Computed values

Q: What does HSE06+D3 give for CrSnAs₂ (space group #24)?
A: The E_form is -0.10 eV per atom.

Task: estimate the r2SCAN+rVV10 result for Mg₂TlSn₂As₅ (space group #1).
Answer: net magnetic moment μ 0.00 Bohr magnetons per atom

Task: estimate the r2SCAN with independent particles and HSE06's gap, at long wavelengths result for Zn₂NiO₄ (space group #91) (gap: HSE06, wavelength: 589, thickness: 500).
Answer: independent-particle refractive index in the long-wavelength limit 2.69 and independent-particle birefringence Δn in the long-wavelength limit 0.016

Q: What does RPBE give for GaSn₂Bi (space group #122) (remark: on (112))?
A: The areal double-layer capacitance Cdl from DFT-RPBE is 12.6 μF/cm² and the zero-charge potential calculated with the RPBE functional is -0.92 V.

Task: estimate the r2SCAN+rVV10 result for the (100) face of CuNbMo₂S₆ (space group #62) (against: TiO2).
Answer: semi-local DFT ionization potential (IP) 4.35 eV and EA (semi-local DFT) 3.70 eV

Task: estimate the r2SCAN meta-GGA result for VNiPt (space group #44).
Answer: elastic shear modulus 104 GPa and elastic modulus (E) 276 GPa

Q: What does r2SCAN+rVV10 give for Tl2Pb2S3 (space group R-3m)?
A: The mean specific surface energy of the Wulff polyhedron is 0.29 J/m^2, the percentage area of the main crystallographic form in the equilibrium habit is 38 %, the flatness of the Wulff construction is 1.78, the particle elongation (Gibbs–Wulff construction) is 1, the Wulff shape sphericity Ψ is 0.84 and the formation energy E_f of 5 nm NPs is -0.489 eV per atom.

Task: estimate the r2SCAN meta-GGA result for He in an interstitial position (Heᵢ) in Sc₆Zr₂WC₈ (space group #148).
Answer: change in total cell magnetisation on addition of one helium atom 0.00 μB

Q: What does HSE06 hybrid DFT give for Na2CuSbS4 (space group I-4)?
A: The calculated lowest direct bandgap is 2.11 eV, the calculated SOC-corrected band gap is 2.11 eV, the density is 3.02 g cm⁻³ and the ΔE vs. competing phases is 9 meV atom⁻¹.

Task: estimate the r2SCAN meta-GGA result for TaCo₅ (space group #59).
Answer: B0 207 GPa

Q: What does r2SCAN+rVV10 give for C₁₆H₁₉ (space group #2)?
A: The E_form is -0.15 eV per atom.

Task: estimate the r2SCAN meta-GGA result for Hf₄Mo₄C₇N (space group #186).
Answer: B0 303 GPa

Task: estimate the HSE06 hybrid DFT result for TlInTeO₆ (space group #65).
Answer: calculated lowest direct bandgap 1.01 eV

Task: estimate the r2SCAN+rVV10 result for CsAg₂VO₄ (space group #121).
Answer: E_form -1.66 eV per atom

Task: estimate the r2SCAN+rVV10 result for the (010) face of RbPaBr₆ (space group #166).
Answer: EA (semi-local DFT) 5.20 eV and semi-local DFT ionization potential (IP) 7.18 eV

Task: estimate the r2SCAN+rVV10 result for NbS2 (space group P-62c).
Answer: atomic volume 20.5 Å³/atom